Calculated properties

Within r2SCAN + Boltzmann transport with a constant relaxation time, lithium barium antimonide (Li4Ba3Sb4) [Immm, orthorhombic] (relaxed using the r2SCAN functional, a the shortest axis and c the longest) (remark: this method missed its lab check on Hall coefficients for a constant mean free path; without dispersion, so weakly bound layers or chains may lie too far apart; its Fermi surface is small, so slight doping could change this greatly; it has a gap, or nearly one, in some functional, so may be no metal; a component's sign depends on the scattering that is assumed; so anisotropic that a polycrystal's value can lie far from the mean; numerically unsure, as it hardly conducts in one direction) is found to have an ordinary weak-field Hall coefficient at 295 K (negative if electron-like) (field along a) of 589 ×10⁻¹⁰ m³/C, an ordinary weak-field Hall coefficient at 295 K (negative if electron-like) (field along b) of 1030 ×10⁻¹⁰ m³/C, an ordinary weak-field Hall coefficient at 295 K (negative if electron-like) (field along c) of 211 ×10⁻¹⁰ m³/C and an ordinary weak-field Hall coefficient at 295 K (negative if electron-like) (averaged over directions) of 609 ×10⁻¹⁰ m³/C.

perovskite-structured SrTiO3 (monoclinic Cc film, (001) orientation, biaxial strain of 0%) was studied in r2SCAN+rVV10 (remark: not checked against measurements; its symmetry isn't settled), where its effective coordination number of Ti equals 5.9, its largest displacement of Ti from its ideal site equals 0.06 Å and its largest displacement of O from its ideal site equals 0.12 Å.

Within r2SCAN+rVV10, wurtzite AlN with In on 4.17% of the cation sites and Lu on 4.17% of the cation sites (stress-free, one quasi-random Al44In2Lu2N48 cell) is found to have a static permittivity perpendicular to c (at fixed strain) of 8.13 and a static permittivity along c (at fixed strain) of 9.67.

Within r2SCAN+rVV10, Zr(NEtMe)4 adsorbed on Si(111), with one H on each top Si atom (undissociated, 0.65 molecules/nm²) is found to have a net Bader charge on the adsorbate of 0.00 e and a vacuum level shift on adsorption of -0.17 eV.